Simulation summary

When BaPdAl(001) surface (P4/nmm) is calculated with RPBE (remark: on (001), nearest to Ba and Pd), the barrier to splitting gaseous H2 in RPBE is 0.29 eV and the transition-state energy for splitting H2 in RPBE is 0.29 eV.

When Hf2Ge3Sb(010) surface (Cmcm) is calculated with RPBE (remark: on (010), nearest to Hf and Sb), the barrier to splitting gaseous H2 in RPBE is 1.22 eV, the transition-state energy for splitting H2 in RPBE is 1.22 eV and the energy of H2's fragments side by side in RPBE is 0.96 eV.

We ran RPBE on the (110) surface of RhGa3 (Cmcm) and found that its barrier to splitting gaseous H2 in RPBE is 0.61 eV, its transition-state energy for splitting H2 in RPBE is 0.55 eV and its energy of H2's fragments side by side in RPBE is 0.35 eV.

When TaPt5Si(001) surface (P4/mmm) is calculated with RPBE (remark: on (001), nearest to Pt), the barrier to splitting gaseous H2 in RPBE is 0.82 eV, the transition-state energy for splitting H2 in RPBE is 0.82 eV and the energy of H2's fragments side by side in RPBE is 0.27 eV.

When ZrPtAu(001) surface (Cmcm) is calculated with RPBE, the barrier to splitting gaseous H2 in RPBE is 0.55 eV, the transition-state energy for splitting H2 in RPBE is 0.55 eV and the energy of H2's fragments side by side in RPBE is -0.12 eV.

When LaNiGe2(131) surface (Cmcm) is calculated with RPBE, the barrier to splitting gaseous H2 in RPBE is 0.12 eV, the barrier to splitting adsorbed H2 in RPBE is 0.23 eV, the transition-state energy for splitting H2 in RPBE is 0.12 eV, the adsorption energy of whole H2 in RPBE is -0.11 eV and the energy of H2's fragments side by side in RPBE is -0.02 eV.

We ran RPBE on Ti2CuCd(001) surface (P4mm) (remark: on the Cu side of (001), nearest to Cu) and found that its barrier to splitting gaseous H2 in RPBE is 0.65 eV, its transition-state energy for splitting H2 in RPBE is 0.65 eV and its energy of H2's fragments side by side in RPBE is -0.38 eV.

We ran RPBE on TiNb6S8(100) surface (P2/m) (remark: on (100), next to Nb) and found that its barrier to splitting gaseous H2 in RPBE is 0.11 eV, its transition-state energy for splitting H2 in RPBE is 0.11 eV and its energy of H2's fragments side by side in RPBE is -0.19 eV.